amorphous InGaZnO4 (a-InGaZnO4), O atom (neighbours Zn at 1.89 Å (which has 4 O), Ga at 1.97 Å (6 O), In at 2.19 Å (6 O), In at 2.34 Å (7 O); 2.52 Å from the defect) at interstitial H (charge 0; as H on metal; nearest metals Zn at 1.8 Å, Zn at 2.3 Å, In at 3.2 Å, Ga at 3.2 Å and In at 3.3 Å) by LAK on r2SCAN geometries (remark: a learned potential made the glass; the structure isn't a minimum in HSE06; this form is never the stable one in HSE06) → isotropic ¹⁷O hyperfine coupling -37.5 MHz, principal ¹⁷O hyperfine value (smallest in size) -18.4 MHz, principal ¹⁷O hyperfine value (middle in size) -18.6 MHz, principal ¹⁷O hyperfine value (largest in size) -75.4 MHz